Computed values

Q: What does DFT-PBE give for HfZrN2 in P-6m2 (remark: doubtful: it includes the strain energy of another functional's geometry)?
A: The E_f is -1.7 eV atom⁻¹.

Q: What does DFT-PBEsol give for NbC in P6₃mc?
A: The E_f is -0.1 eV atom⁻¹.
As measured, NbC (Fm-3m) has a formation enthalpy of -140.7 kJ/mol (298 K).